{"compound": "a shorted capacitor of polar (Pca21) HfO2 (001) between Ti-ended TiN(111) electrodes", "system": "8 cation planes thick, rock-salt TiN strained to fit the film, abrupt single-domain model, polarization counted from cubic fluorite, with 1/2 O added and 1/2 H added for each outermost cation at its top interface, polarized toward the top interface, planes counted from the interface that the polarization points away from", "method": "r2SCAN+rVV10", "remark": "not checked against measurements", "local cation–anion polar displacement normal to the interface at cation plane 8 [Å]": 0.24}